Simulation summary

Within r2SCAN meta-GGA, Mn5CuS8 (F-43m, cubic) is found to have an ε_1 at 633 nm of 5.5 and an imaginary part of the dielectric function at 633 nm of 9.3.